First-principles data

## BaNa2SnS2Se2 [C2]
r²SCAN results
E_f: -1.4 eV atom⁻¹

## NiMgGa [Amm2]
r2SCAN+rVV10 results
calculated Eg: 0.0 eV

## LaSc2LuO6 [P3m1]
GGA-PBEsol results
calculated Eg: 3.5 eV

## ZrCl3Br [Pmn21]
r2SCAN+D3(BJ) results
theoretical density: 2.785 g/cc
mean distance to the closest neighbouring atom: 2.353 Å
unit-cell edge length a: 7.763 Å
length of lattice vector b: 6.806 Å
lattice parameter c: 6.264 Å
average distance from the Zr site to its 4 nearest neighbors: 2.361 Å